Calculated properties

monoclinic SnAu2HgSeS3 [No. 8] by r2SCAN+rVV10 -> formation enthalpy -0.15 eV atom⁻¹
orthorhombic V3Tm2Ge4 [No. 62] by DFT (r2SCAN) -> V/N 17.1 Å³/atom